DFT results

Cu$_3$VO$_6$ (Cmc2$_1$) by PET-OMat-S (machine-learned potential) => lowest ω$_{opt}$(Γ) (< 0 if imaginary) 64.05 cm⁻¹
IrZrHf$_2$N (Cmcm) by PET-OMat-S (machine-learned potential) => lowest ω$_{opt}$(Γ) (< 0 if imaginary) 67.46 cm⁻¹
Ca6AuZn5 (Cmmm) by PET-OMat-S (machine-learned potential) => lowest ω$_{opt}$(Γ) (< 0 if imaginary) 43.58 cm⁻¹
Sc3CAs (Cmcm) by DFT-PBEsol => lowest ω$_{opt}$(Γ) (< 0 if imaginary) 123.1 cm⁻¹
MgY2Au (P4/mmm) by MACE-MPA-0 (machine-learned potential) => lowest ω$_{opt}$(Γ) (< 0 if imaginary) 70.70 cm⁻¹
Ga5P3As2 (Cm) by MACE-MPA-0 (machine-learned potential) => lowest ω$_{opt}$(Γ) (< 0 if imaginary) 75.83 cm⁻¹
CuPt$_2$Ti (P4/mmm) by EAM (force field) => lowest ω$_{opt}$(Γ) (< 0 if imaginary) 92.28 cm⁻¹
HgIn$_6$Te$_4$ (P$\bar{1}$) by MACE-MPA-0 (machine-learned potential) => lowest ω$_{opt}$(Γ) (< 0 if imaginary) 14.67 cm⁻¹
Sc$_6$Sb$_5$Te (C2/m) by PET-MAD-S 1.6 (machine-learned potential) => lowest ω$_{opt}$(Γ) (< 0 if imaginary) 53.79 cm⁻¹
TaPd6Cu5 (Cmmm) by DFT-PBEsol => lowest ω$_{opt}$(Γ) (< 0 if imaginary) 96.38 cm⁻¹
TiNaCs$_2$F$_6$ (Fm$\bar{3}$m) by DFT-PBEsol => lowest ω$_{opt}$(Γ) (< 0 if imaginary) -294.4 cm⁻¹
SnAg$_4$Sb (P4/mmm) by DFT-PBEsol => lowest ω$_{opt}$(Γ) (< 0 if imaginary) 47.28 cm⁻¹
Zr5Ru (P4/mmm) by PET-OMAD-S (machine-learned potential) => lowest ω$_{opt}$(Γ) (< 0 if imaginary) 71.26 cm⁻¹
Mo$_2$TaTi$_2$ (R$\bar{3}$m) by DFT-PBEsol => lowest ω$_{opt}$(Γ) (< 0 if imaginary) 158.0 cm⁻¹
Au2In (I4/mcm) by PET-OMat-S (machine-learned potential) => lowest ω$_{opt}$(Γ) (< 0 if imaginary) 37.06 cm⁻¹
V4W5 (C2/m) by MACE-MPA-0 (machine-learned potential) => lowest ω$_{opt}$(Γ) (< 0 if imaginary) 112.3 cm⁻¹